DFT results

Bi2Sb [#166] was studied in r2SCAN+rVV10, where its G-modulus equals 11 GPa and its E equals 30 GPa.

Within DFT (PBEsol), Al2Mo2Ti3Sc [#115] is found to have a G-modulus of 50.5 GPa and an E of 136 GPa.

Within DFT (r2SCAN), Al4Be5KB11O28 [#3] is found to have a G-modulus of 150 GPa and an E of 361 GPa.

Within DFT (r2SCAN), Mn3Ti3Ge2Si [#189] is found to have a G-modulus of 83 GPa and an E of 202 GPa.

AlAg2IO6 [#146] was studied in r2SCAN+rVV10, where its G-modulus equals 21 GPa and its E equals 60 GPa.

Within DFT (r2SCAN), Ta2As3 [#12] is found to have a G-modulus of 100 GPa and an E of 245 GPa.

Al5Os8Re2Ta5 [#139] was studied in DFT (r2SCAN), where its G-modulus equals 146 GPa and its E equals 375 GPa.

AlGa3Sc2FeCu5O13 [#156] was studied in r2SCAN+U, where its G-modulus equals 54 GPa and its E equals 147 GPa.

V2Ni3O6 [#2] was studied in r2SCAN+U, where its G-modulus equals 94 GPa and its E equals 239 GPa.

Mo6NbMnS16 [#187] was studied in DFT (r2SCAN), where its G-modulus equals 26 GPa and its E equals 64 GPa.

TiCrO4 [#82] was studied in r2SCAN+U, where its G-modulus equals 112 GPa and its E equals 286 GPa.

Mn3FeV2F12 [Cmm2] was studied in r2SCAN+U, where its G-modulus equals 30 GPa and its E equals 83 GPa.